First-principles data

We ran r2SCAN+rVV10 on the reaction HfCp(NMe2)3 → C11H22HfN3* + H* (by C-H scission; HfCp(NMe2)3 = (cyclopentadienyl)tris(dimethylamido)hafnium) at a full inhibitor layer of butanoic acid (bound by nPrCOOH → C4H7O* + O* + ½ H2; 4.0 per nm²) on clean tungsten (110) surface (1.48 nm² surface unit cell) and found that its interatomic distance between the reacting carbon and hydrogen atoms at the transition state is 1.70 Å, its interatomic distance between the reacting hydrogen and tungsten atoms at the transition state is 2.04 Å and its interatomic distance between the reacting carbon and tungsten atoms at the transition state is 3.30 Å. When the reaction HfCp(NMe2)3 → C11H22HfN3* + H* (by C-H scission; HfCp(NMe2)3 = (cyclopentadienyl)tris(dimethylamido)hafnium) at a full inhibitor layer of trimethoxy(propyl)silane (bound by Si(nPr)(OMe)3 → SiC6H15O3* + ½ H2; 1.9 per nm²) on clean ruthenium (0001) surface (1.57 nm² surface unit cell) is calculated with r2SCAN+rVV10 (remark: an unconfirmed saddle; the inhibitors move aside, over an unknown barrier), the interatomic distance between the reacting carbon and hydrogen atoms at the transition state is 1.66 Å, the interatomic distance between the reacting hydrogen and ruthenium atoms at the transition state is 1.66 Å and the interatomic distance between the reacting carbon and ruthenium atoms at the transition state is 2.41 Å.